At the r2SCAN+U level, MnTeO3 (Pnma, no. 62) shows a Mn a-axis RMS displacement at 298 K of 0.094 Å, an rms displacement u_rms of Mn along [010] at T = 298 K of 0.085 Å, a u_rms,∥c(Mn, 298 K) of 0.097 Å, a Te a-axis RMS displacement at 298 K of 0.074 Å, an rms displacement u_rms of Te along [010] at T = 298 K of 0.084 Å and a u_rms,∥c(Te, 298 K) of 0.070 Å.
At the r2SCAN level, CdSeO3 (Pnma, no. 62) shows an O a-axis RMS displacement at 298 K of 0.108 Å, an rms displacement u_rms of O along [010] at T = 298 K of 0.102 Å and a u_rms,∥c(O, 298 K) of 0.097 Å.
At the r2SCAN+rVV10 level, CsGaS2-mC16 shows a S a-axis RMS displacement at 298 K of 0.151 Å, an rms displacement u_rms of S along [010] at T = 298 K of 0.154 Å and a u_rms,∥c(S, 298 K) of 0.121 Å.
At the r2SCAN+U+rVV10 level, Al2TiCl8 (C2/c, no. 15) shows an Al a-axis RMS displacement at 298 K of 0.149 Å, an rms displacement u_rms of Al along [010] at T = 298 K of 0.163 Å, a u_rms,∥c(Al, 298 K) of 0.130 Å, a Ti a-axis RMS displacement at 298 K of 0.159 Å, an rms displacement u_rms of Ti along [010] at T = 298 K of 0.154 Å and a u_rms,∥c(Ti, 298 K) of 0.123 Å.
According to r2SCAN, MgSeO3·2H2O (P21/c, no. 14) has a Mg a-axis RMS displacement at 298 K of 0.085 Å, an rms displacement u_rms of Mg along [010] at T = 298 K of 0.088 Å, a u_rms,∥c(Mg, 298 K) of 0.097 Å, a H a-axis RMS displacement at 298 K of 0.164 Å, an rms displacement u_rms of H along [010] at T = 298 K of 0.164 Å and a u_rms,∥c(H, 298 K) of 0.168 Å.
According to r2SCAN+U, FeTi2O5 (Cmcm) has an O a-axis RMS displacement at 298 K of 0.093 Å, an rms displacement u_rms of O along [010] at T = 298 K of 0.077 Å and a u_rms,∥c(O, 298 K) of 0.077 Å.
According to r2SCAN, YPtGe (Pnma) has a Ge a-axis RMS displacement at 298 K of 0.093 Å, an rms displacement u_rms of Ge along [010] at T = 298 K of 0.069 Å and a u_rms,∥c(Ge, 298 K) of 0.073 Å.
According to r2SCAN, hP12-WB2 has a u_rms,∥c(W, 298 K) of 0.041 Å, a root-mean-square displacement of tungsten perpendicular to the c axis at 298 K of 0.044 Å, a u_rms,∥c(B, 298 K) of 0.060 Å and a root-mean-square displacement of boron perpendicular to the c axis at 298 K of 0.057 Å.
According to r2SCAN+rVV10, K4PtAs2 (R-3m, no. 166) has a u_rms,∥c(K, 298 K) of 0.193 Å, a root-mean-square displacement of potassium perpendicular to the c axis at 298 K of 0.166 Å, a u_rms,∥c(Pt, 298 K) of 0.147 Å, a root-mean-square displacement of platinum perpendicular to the c axis at 298 K of 0.136 Å, a u_rms,∥c(As, 298 K) of 0.145 Å and a root-mean-square displacement of arsenic perpendicular to the c axis at 298 K of 0.164 Å.
According to r2SCAN, Sr3Al2MoO9 (P-3m1) has a u_rms,∥c(O, 298 K) of 0.077 Å and a root-mean-square displacement of oxygen perpendicular to the c axis at 298 K of 0.077 Å.
According to r2SCAN, SrZnO2 (Pnma, no. 62) has an O a-axis RMS displacement at 298 K of 0.096 Å, an rms displacement u_rms of O along [010] at T = 298 K of 0.082 Å and a u_rms,∥c(O, 298 K) of 0.083 Å.
According to r2SCAN, KOsF6 (R-3, no. 148) has a u_rms,∥c(K, 298 K) of 0.151 Å, a root-mean-square displacement of potassium perpendicular to the c axis at 298 K of 0.166 Å, a u_rms,∥c(Os, 298 K) of 0.121 Å, a root-mean-square displacement of osmium perpendicular to the c axis at 298 K of 0.121 Å, a u_rms,∥c(F, 298 K) of 0.178 Å and a root-mean-square displacement of fluorine perpendicular to the c axis at 298 K of 0.164 Å.
At the r2SCAN level, K2TeO3 (P-3) shows a u_rms,∥c(K, 298 K) of 0.135 Å, a root-mean-square displacement of potassium perpendicular to the c axis at 298 K of 0.151 Å, a u_rms,∥c(Te, 298 K) of 0.107 Å, a root-mean-square displacement of tellurium perpendicular to the c axis at 298 K of 0.118 Å, a u_rms,∥c(O, 298 K) of 0.179 Å and a root-mean-square displacement of oxygen perpendicular to the c axis at 298 K of 0.156 Å.
According to r2SCAN, Ca4PtO6 (R-3c) has a u_rms,∥c(Ca, 298 K) of 0.077 Å, a root-mean-square displacement of calcium perpendicular to the c axis at 298 K of 0.083 Å, a u_rms,∥c(Pt, 298 K) of 0.052 Å, a root-mean-square displacement of platinum perpendicular to the c axis at 298 K of 0.057 Å, a u_rms,∥c(O, 298 K) of 0.077 Å and a root-mean-square displacement of oxygen perpendicular to the c axis at 298 K of 0.091 Å.
At the r2SCAN level, Pb2WO5 (C2/m, no. 12) shows a Pb a-axis RMS displacement at 298 K of 0.115 Å, an rms displacement u_rms of Pb along [010] at T = 298 K of 0.128 Å, a u_rms,∥c(Pb, 298 K) of 0.115 Å, a W a-axis RMS displacement at 298 K of 0.098 Å, an rms displacement u_rms of W along [010] at T = 298 K of 0.117 Å and a u_rms,∥c(W, 298 K) of 0.110 Å.
According to r2SCAN, PdNb2O6 (C2/c, no. 15) has an O a-axis RMS displacement at 298 K of 0.088 Å, an rms displacement u_rms of O along [010] at T = 298 K of 0.094 Å and a u_rms,∥c(O, 298 K) of 0.078 Å.